DFT results

Crystal & Symmetry & Case & Theory & Remark & Mean electron effective mass [m_e] \\
\hline
WMo3S8 & P-6m2 & -0.75% uniaxial strain along [11-20] & GFN1-xTB (tight binding) & doubtful: it relaxed to a cell whose proportions differ from the given one's by over 8% & 0.92 \\
orthorhombic KAlHf$_{2}$O$_{6}$ & Amm2, No. 38 & - & GGA-PBE & - & 0.50 \\
LiAgIn2S4 & I-4 & - & GGA-PBEsol & - & 0.18 \\
tetragonal Sr$_{2}$HfSnO$_{6}$ & P4/mmm, No. 123 & under an applied pressure of 5 GPa & r²SCAN & - & 0.34 \\
monoclinic SnSi$_{5}$C$_{6}$ & C2, No. 5 & +1.6% equibiaxial strain in (100) & r²SCAN & - & 0.29 \\
Ca3HfTi2O9 & P-3m1 & - & mBJ & - & 0.86 \\
GeC7 & P-43m & -0.5% biaxial strain in the (001) plane & GGA-PBE & - & 0.43 \\
KAuO2 & Cmcm & - & PBE+D3 & doubtful: the k-points may have missed a band edge, or a crossing of bands & 1.23 \\
orthorhombic ordered Ge$_{0.5}$Si$_{0.5}$O$_{2}$ & Cmmm, No. 65 & - & WC & - & 0.34 \\
monoclinic ordered Sn$_{0.75}$Ge$_{0.25}$O$_{2}$ & P2, No. 3 & under uniaxial strain of -1% in the [010] direction & rSCAN & - & 0.21 \\
trigonal GeSi$_{2}$ & P$\bar{3}$m1, No. 164 & +2% biaxial (0001) strain at constant perpendicular cell length & GGA-PBEsol & - & 0.28 \\
WMoO6 & Cmm2 & - & r²SCAN & doubtful & 0.43 \\